First-principles data

We ran ωB97M-V//r2SCAN+rVV10 on acetone adsorbed on bare α-MoO3(010) (adsorbed without dissociation, 0.77/nm²) and found that its adsorption energy (negative if bound) is -0.54 eV.

We ran RPBE//rev-vdW-DF2 on H<sub>2</sub>O on Si-terminated tetragonal WSi<sub>2</sub>(112) (remark: the same calculation in rev-vdW-DF2 missed its lab check) and found that its adsorption energy E<sub>ads</sub> (negative = bound) is -0.13 eV.

We ran vdW-DF2 on C6H5NH2 on clean Ti(0001) (adsorbed without dissociation, 0.84/nm²) (remark: the same calculation in r2SCAN+rVV10 missed its lab check) and found that its adsorption energy (negative if bound) is -1.91 eV.

We ran ωB97M-V//r2SCAN+rVV10 on HBr at the mono-H-terminated Si(110) surface, one H per topmost Si (adsorbed without dissociation, 0.80/nm²) (remark: not checked against measurements) and found that its adsorption energy (negative if bound) is -0.15 eV.

When AlMe3 adsorbate on Ge(100)-(2×1) with every dimer atom carrying one H (adsorbed without dissociation, 0.78/nm²) is calculated with RPBE-D3//r2SCAN+rVV10 (remark: not checked against measurements; counts from the monomer, though the vapour can be largely dimers), the adsorption energy (negative if bound) is -0.50 eV.

When SiH2(NHtBu)2 adsorbed on bare α-quartz SiO2(0001), closed by siloxane bridges (adsorbed without dissociation, 0.70/nm²) is calculated with ωB97M-V//r2SCAN+rVV10 (remark: not checked against measurements), the adsorption energy (negative if bound) is -0.65 eV.

We ran r2SCAN+rVV10//rev-vdW-DF2 on cyclo[CH(SiCl3)CHCHCHCH] adsorbed on Sc/Si-terminated ScSi(010) (axes c < a < b) (remark: the same calculation in rev-vdW-DF2 missed its lab check; some starts fell apart, so it may be short-lived) and found that its adsorption energy E<sub>ads</sub> (negative = bound) is -1.86 eV and its ΔE<sub>f</sub> [HCl(g)/SiH<sub>4</sub>(g)/CH<sub>4</sub>(g)/H<sub>2</sub>(g) reference] is 2.22 eV.

We ran r2SCAN+rVV10 on AlCl3 on an a-Al2O3 slab with a surface density of 7.2 F per nm² (coverage 0.90 per nm², intact) (remark: not checked against measurements; one small patch, and a learned potential made the glass; counts from the monomer, though the vapour can be largely dimers; the surface is metastable, as it has a lower form; a bond of the surface opens) and found that its adsorption energy (negative if bound) is -1.97 eV.